First-principles data

Formula	Symmetry	System	Theory	Remark	Principal ⁶⁷Zn hyperfine value (smallest in size) [MHz]	Principal ⁶⁷Zn hyperfine value (middle in size) [MHz]	Principal ⁶⁷Zn hyperfine value (largest in size) [MHz]
wurtzite ZnO	-	vacant zinc site, charge 0, spin 1, about Cs symmetry, nucleus: Zn with 4 O at 1.94 to 2.00 Å, 2.0 Å from the atom with the most spin, mean of 2 alike, the lower in isotropic coupling's size of 2 such	HSE06 hybrid DFT	the isotropic part lacks core polarization	-7.72	-8.47	-10.5
InGaZnO4	P2/m	W on In's site next to a vacancy of Zn, Ga and Zn ordered in rows, charge +2, spin 1/2, on the In site with 6 O at a mean 2.19 Å, about C1 symmetry, nucleus: Zn with 4 O at 1.97 to 2.00 Å, 2.0 Å from the atom with the most spin	HSE06 hybrid DFT	not fully relaxed; the isotropic part lacks core polarization	-14.7	-15.0	-17.7